Within r2SCAN with spin–orbit coupling, p-type conduction in Bi2CuScS5 [#36] (remark: The undoped crystal's own electrons and holes change the coefficient by 10 μV/K or more up to 10¹⁸ per cm³ at 600 K and up to 10¹⁹ at 900 K, and the second set's often at heavier doping and lower temperature too. Those values, of which some even have their sign reversed, hang on the gap, and on giving electrons and holes the same relaxation time. r2SCAN usually makes a gap too narrow. HSE06 gives these bands a gap of 1.32 eV) is found to have a Seebeck coefficient at 900 K and a carrier concentration of 1e+18 cm⁻³ of -37 uV/K, a Seebeck coefficient at 900 K and a carrier concentration of 1e+19 cm⁻³ of 407 uV/K, a Seebeck coefficient at 900 K and a carrier concentration of 1e+20 cm⁻³ of 311 uV/K and a Seebeck coefficient at 900 K and a carrier concentration of 1e+21 cm⁻³ of 146 uV/K.
Electrons in CsBa2Nb3O10 [P4/mmm] was studied in r2SCAN with spin–orbit coupling, where its Seebeck coefficient at 900 K and a carrier concentration of 1e+18 cm⁻³ equals -528 uV/K, its Seebeck coefficient at 900 K and a carrier concentration of 1e+19 cm⁻³ equals -330 uV/K and its Seebeck coefficient at 900 K and a carrier concentration of 1e+20 cm⁻³ equals -137 uV/K.
Within HSE06 with spin–orbit coupling, electrons in LiGaW2O8 [P2/c] is found to have a Seebeck coefficient at 900 K and a carrier concentration of 1e+18 cm⁻³ of -805 uV/K, a Seebeck coefficient at 900 K and a carrier concentration of 1e+19 cm⁻³ of -607 uV/K, a Seebeck coefficient at 900 K and a carrier concentration of 1e+20 cm⁻³ of -409 uV/K and a Seebeck coefficient at 900 K and a carrier concentration of 1e+21 cm⁻³ of -211 uV/K.
CB electrons in Ba3(BO3)As [#194] was studied in r2SCAN with spin–orbit coupling, where its Seebeck coefficient at 900 K and a carrier concentration of 1e+18 cm⁻³ equals -732 uV/K, its Seebeck coefficient at 900 K and a carrier concentration of 1e+19 cm⁻³ equals -534 uV/K, its Seebeck coefficient at 900 K and a carrier concentration of 1e+20 cm⁻³ equals -338 uV/K and its Seebeck coefficient at 900 K and a carrier concentration of 1e+21 cm⁻³ equals -160 uV/K.
Electrons in Ba2Ge [Pnma] was studied in HSE06 with spin–orbit coupling, where its Seebeck coefficient at 900 K and a carrier concentration of 1e+18 cm⁻³ equals -71 uV/K, its Seebeck coefficient at 900 K and a carrier concentration of 1e+19 cm⁻³ equals -193 uV/K, its Seebeck coefficient at 900 K and a carrier concentration of 1e+20 cm⁻³ equals -164 uV/K and its Seebeck coefficient at 900 K and a carrier concentration of 1e+21 cm⁻³ equals -80 uV/K.
Within HSE06 with spin–orbit coupling, holes in Ag2HgSI2 [Cmc21] is found to have a Seebeck coefficient at 900 K and a carrier concentration of 1e+18 cm⁻³ of 726 uV/K, a Seebeck coefficient at 900 K and a carrier concentration of 1e+19 cm⁻³ of 528 uV/K, a Seebeck coefficient at 900 K and a carrier concentration of 1e+20 cm⁻³ of 332 uV/K and a Seebeck coefficient at 900 K and a carrier concentration of 1e+21 cm⁻³ of 151 uV/K.
CB electrons in Na2PtO3 [#70] was studied in r2SCAN with spin–orbit coupling, where its Seebeck coefficient at 900 K and a carrier concentration of 1e+18 cm⁻³ equals -766 uV/K, its Seebeck coefficient at 900 K and a carrier concentration of 1e+19 cm⁻³ equals -567 uV/K, its Seebeck coefficient at 900 K and a carrier concentration of 1e+20 cm⁻³ equals -369 uV/K and its Seebeck coefficient at 900 K and a carrier concentration of 1e+21 cm⁻³ equals -174 uV/K.
P-type conduction in TmCuSn [#194] was studied in HSE06, where its Seebeck coefficient at 900 K and a carrier concentration of 1e+18 cm⁻³ equals -7 uV/K, its Seebeck coefficient at 900 K and a carrier concentration of 1e+19 cm⁻³ equals -7 uV/K, its Seebeck coefficient at 900 K and a carrier concentration of 1e+20 cm⁻³ equals -7 uV/K and its Seebeck coefficient at 900 K and a carrier concentration of 1e+21 cm⁻³ equals -7 uV/K.